r²SCAN predicts that an O atom (bonded to 2 In and 1 Zn; 3.01 Å from the defect) at interstitial H (charge -1; as H on metal; nearest metals Zn at 1.6 Å, Zn at 1.7 Å, In at 3.3 Å, Zn at 3.4 Å and Zn at 3.4 Å) in amorphous InGaZnO4 of low density (5.24 g/cm³) (remark: not checked against measurements; a learned potential made the glass; usually not the lowest form at this charge; without the cell's charged background, about 0.2 eV higher per unit of positive charge; with the core hole its sign may differ) has an initial-state O 1s core-level binding energy shift relative to the O average in the defect-free film of -0.89 eV and an O 1s binding energy shift in the initial-state approximation, relative to the same atom without the defect of -0.34 eV.